Formula  System  Theory  Work function [eV]
HfRu  thin (110)-oriented layer, approx. thickness 9 Å, Al instead of the outermost Hf  GGA-PBEsol  4.66